Simulation summary

- SnGeO4 (Cmmm, orthorhombic): r2SCAN lowest optical phonon frequency at Γ (imaginary shown as negative) 133.3 1/cm
- hcp rhenium, +1.6% uniaxial strain along [1-100]: PET-OMat-S (machine-learned potential) lowest optical phonon frequency at Γ (imaginary shown as negative) 105.3 1/cm